{"formula": "cubic SnCuCa", "sg": "F-43m", "xc": "r2SCAN, with independent particles", "k_film(193 nm)": 2.04, "refractive index n of the film at 193 nm": 0.88}